a 5-atom Sn cluster on Ti(0001), lowest flat-lying form by DFT-PBEsol (remark: the program warned about an electronic state; the slab's magnetism may be an artefact) → shortest Sn-Sn distance in the cluster 2.96 Å, d_min to surface Ti 2.65 Å, Hirshfeld net spin population N↑ − N↓ of the cluster 0.0 Bohr magnetons, adhesion energy of the cluster to the support, without cluster relaxation energy (positive = attractive) 13.77 eV